Computed values

[the study of doping limits (r²SCAN, against HSE06's band edges)] ordered Mg₀.₇₅Cd₀.₂₅S (P4̄3m, No. 215): p-type doping limit above the valence-band top = 0.42 eV, n-type doping limit below the conduction-band bottom = -0.16 eV
[the study of doping limits (r²SCAN, against HSE06's band edges)] Ti₃GeO₈ (P2/m, No. 10): p-type doping limit above the valence-band top = 1.25 eV, n-type doping limit below the conduction-band bottom = -0.16 eV
[the study of doping limits (r²SCAN, against HSE06's band edges)] chalcopyrite magnesium silicon diphosphide (I4̄2d, No. 122): p-type doping limit above the valence-band top = 0.29 eV, n-type doping limit below the conduction-band bottom = -0.44 eV
[the study of doping limits (r²SCAN+rVV10, against HSE06's band edges)] ZrS3 (P21/m): p-type doping limit above the valence-band top = -0.39 eV, n-type doping limit below the conduction-band bottom = -0.71 eV, higher doping limit = -0.39 eV
[the study of doping limits (r²SCAN+rVV10, against HSE06's band edges)] InYSe₃ (Pnma, No. 62): p-type doping limit above the valence-band top = -0.20 eV, n-type doping limit below the conduction-band bottom = 0.09 eV, lower doping limit = -0.20 eV
[the study of doping limits (r²SCAN, against HSE06's band edges)] Bi₂Sr₂O₅ (Pnma, No. 62): p-type doping limit above the valence-band top = 0.50 eV
[the study of doping limits (r²SCAN, against HSE06's band edges)] Ti2SnO6 (P42/mnm): p-type doping limit above the valence-band top = 1.26 eV, n-type doping limit below the conduction-band bottom = -0.03 eV
[the study of doping limits (r²SCAN+rVV10, against HSE06's band edges)] Cd4TeSe3 (I-42m): p-type doping limit above the valence-band top = -0.06 eV, n-type doping limit below the conduction-band bottom = -0.77 eV
[the study of doping limits (r²SCAN, against HSE06's band edges)] yttrium trifluoride (P3̄c1, No. 165): p-type doping limit above the valence-band top = 1.03 eV, n-type doping limit below the conduction-band bottom = 1.32 eV
[the study of doping limits (r²SCAN+rVV10, against HSE06's band edges)] aluminium monoselenide (R3̄m, No. 166): p-type doping limit above the valence-band top = -0.30 eV
[the study of doping limits (r²SCAN, against HSE06's band edges)] Ga₂CuAsTe₂ (Cc, No. 9): p-type doping limit above the valence-band top = -0.13 eV, n-type doping limit below the conduction-band bottom = 0.50 eV, higher doping limit = 0.50 eV
[the study of doping limits (r²SCAN+rVV10, against HSE06's band edges)] In₂GeTe (P4̄m2, No. 115): p-type doping limit above the valence-band top = 0.22 eV, n-type doping limit below the conduction-band bottom = -0.37 eV, lower doping limit = -0.37 eV